formula	system	method	Co 3d contribution to the orbital from which the electron is removed in vertical ionisation [%]	O 2p contribution to the orbital from which the electron is removed in vertical ionisation [%]	root-mean-square (RMS) radius of the orbital from which the electron is removed in vertical ionization [Å]
gaseous Co(OAc)3	name: tris(acetato)cobalt	ωB97M-V//ωB97X-D3(BJ)	90	9	0.9